According to DFT (r2SCAN), LaRh3B2 (space group #191) has a bulk modulus of 210 GPa. At the r²SCAN+rVV10 level, PbMgI4 (space group #10) shows a bulk modulus of 16 GPa. At the DFT (r2SCAN) level, W2B (space group I4/mcm) shows a bulk modulus of 348 GPa. At the DFT (r2SCAN) level, Dy2Co2In (space group #65) shows a bulk modulus of 76 GPa. According to r²SCAN+rVV10, C3O2S2F4 (space group #14) has a bulk modulus of 11 GPa. At the DFT (r2SCAN) level, Ag2MgGeTe4 (space group #82) shows a bulk modulus of 42 GPa. At the DFT (r2SCAN) level, Pt3CuZn4 (space group I4/mmm) shows a bulk modulus of 179 GPa. According to DFT (r2SCAN), LaAu (space group Cmcm) has a bulk modulus of 70 GPa.